Calculated properties

- monoclinic Sr2PbS3 [C2/c]: DFT-PBEsol formation energy -1.65 eV/atom
- cubic Li8Rh4Al3Ga [P-43m]: DFT (r2SCAN) formation energy -0.51 eV/atom